When Zr3Ti3GeSi2(10-10) [P-62m, hexagonal] (18.2 Å thin film) is calculated with PET-OMAD-S (machine-learned potential), the surface energy σ is 2.22 J m⁻². When the (11-20) surface of Zr2O [P-3m1] (8.2 Å film) is calculated with DFT-PBEsol, the DOS within ~0.2 eV of E_F is 0.698 states/eV per atom. We ran DFT-r2SCAN on V3Ru3Ga2(11-20) [R3m, rhombohedral] (4.2 Å thin film) and found that its surface energy σ is 2.26 J m⁻². When MgNiSi(100) [P4/nmm, tetragonal] (3.8 Å thin film) is calculated with MVS, the computed band gap is 0.00 eV. When Mn substituting for Co (MnCo) in IrCo2Ni [P4/mmm, tetragonal] (Mn doping level: 25%) is calculated with DFT-PBEsol, the DOS within ~0.4 eV of E_F is 1.309 states/eV per atom, the spin polarization near the Fermi level is 0.34 %, the total magnetic moment per cell is 7.865 Bohr magnetons and the maximum spin magnetic moment on a single atom is 2.452 Bohr magnetons. We ran DFT-HSE06 on the (0001) surface of MnFe3 [P63/mmc] (7.8 Å film) and found that its computed band gap is 0.00 eV. We ran revTPSS on NiRu2Cu2Al5 [Cm] and found that its DOS within ~0.4 eV of E_F is 0.473 states/eV per atom. When KGeVCl6 [P312, trigonal] is calculated with DFT-r2SCAN, the formation energy is -1.52 eV atom⁻¹. We ran DFT-r2SCAN on Sr5CaO6 [C2/m, monoclinic] and found that its hole effective mass (harmonic mean over directions) is 0.900 mₑ. We ran DFT-r2SCAN on Cu8In(100) [I4/mmm, tetragonal] (15.5 Å thin film) and found that its electron work function is 4.32 eV. We ran Hartree-Fock on NaAg3ZrSe4 [P-43m, cubic] and found that its compression modulus is 15 GPa. We ran HSE03 on a neutral H interstitial in IrNi2Ge [P4/mmm] (32-atom cell) and found that its DOS within ~0.4 eV of E_F is 0.478 states/eV per atom. We ran r2SCAN+D3(BJ) on HfZr2S2Te2Se2 [Cm, monoclinic] and found that its average distance from Se to its 3 nearest neighbors is 2.686 Å and its average distance from Te to its 3 nearest neighbors is 2.892 Å. When a neutral native Ca interstitial (Ca_i) in CaPtPdAl2 [P4/nmm, tetragonal] (30-atom supercell) is calculated with DFT-PBEsol, the DOS within ~0.4 eV of E_F is 0.455 states/eV per atom. We ran N12 on Co2ZnAl3(110) [P4/mmm, tetragonal] (8.1 Å thin film) (remark: doubtful) and found that its electron work function is 4.37 eV. We ran SOGGA on BaAu3Si [P4/nmm] and found that its formation energy is -0.55 eV atom⁻¹.